Within PBEsol, AgSnAs in P42/mmc (lattice fixed to that of AgPbAs) is found to have a DOS near E_F (about ±0.2 eV) of 0.311 states/eV per atom.
Within PBEsol, SnCuO2 in P4mm is found to have a DOS near E_F (about ±0.2 eV) of 0.486 states/eV per atom and a mean magnitude of the group velocity on the Fermi surface of 3.038 10⁵ m/s.
BaCaCd2O4 in P4/mmm was studied in PBE, where its DOS near E_F (about ±0.2 eV) equals 0.098 states/eV per atom.
Within PBEsol, L12 Pt3Pb is found to have a DOS near E_F (about ±0.2 eV) of 0.279 states/eV per atom and a mean magnitude of the group velocity on the Fermi surface of 3.032 10⁵ m/s.
Within PBE, GdHf2Ge2 in I4/mmm is found to have a DOS near E_F (about ±0.2 eV) of 0.891 states/eV per atom, a spin polarisation near the Fermi level of -8.72 % and a max. atomic spin moment m_s of 6.797 Bohr magnetons.
Within r2SCAN, Zn3S2Se in P-3m1 is found to have a DOS near E_F (about ±0.2 eV) of 0.120 states/eV per atom.
beta-Ti3Au (+1.6% (001) biaxial strain) was studied in vdW-DF-C09, where its DOS near E_F (about ±0.2 eV) equals 1.002 states/eV per atom, its elastic strain energy equals 7.458 meV per atom and its average in-plane stress (σ_xx + σ_yy)/2 (tensile > 0) equals 4.569 GPa.
TaRuIrCo in Pmmm (under 7.5 GPa pressure) was studied in r2SCAN, where its DOS near E_F (about ±0.2 eV) equals 0.737 states/eV per atom and its mean magnitude of the group velocity on the Fermi surface equals 4.241 10⁵ m/s.
ZnMnTe2 in P-3m1 was studied in LDA (remark: not the ground state), where its DOS near E_F (about ±0.2 eV) equals 0.467 states/eV per atom, its mean magnitude of the group velocity on the Fermi surface equals 4.278 10⁵ m/s, its spin polarisation near the Fermi level equals 2.47 % and its max. atomic spin moment m_s equals 4.420 Bohr magnetons.
RuNi2 in Amm2 was studied in PBE, where its DOS near E_F (about ±0.2 eV) equals 1.479 states/eV per atom.
AuBi3 in P4/mmm was studied in PBE, where its DOS near E_F (about ±0.2 eV) equals 0.470 states/eV per atom and its mean magnitude of the group velocity on the Fermi surface equals 10.87 10⁵ m/s.
Within PBE, Cd4Se3S in Pm-3m (remark: doubtful) is found to have a DOS near E_F (about ±0.2 eV) of 0.137 states/eV per atom.
Within r2SCAN, NdRh3C in Pm-3m (remark: doubtful) is found to have a DOS near E_F (about ±0.2 eV) of 0.150 states/eV per atom.
ReMoO6 in P4/mmm ([100] axis strained uniaxially by +2%) was studied in r2SCAN, where its DOS near E_F (about ±0.2 eV) equals 0.159 states/eV per atom, its elastic strain energy equals 9.805 meV per atom and its uniaxial stress (+ tensile, − compressive) equals 11.36 GPa.
Within PBEsol, Li2Ca4ZnCd in R-3m ((0001) biaxial strain, ε_∥ = +3%, ε_⊥ = 0) is found to have a DOS near E_F (about ±0.2 eV) of 0.989 states/eV per atom, an elastic strain energy of 8.201 meV per atom and an average in-plane stress (σ_xx + σ_yy)/2 (tensile > 0) of 1.628 GPa.
Au2Ga3Al3 in P-4m2 was studied in PBEsol, where its DOS near E_F (about ±0.2 eV) equals 0.345 states/eV per atom.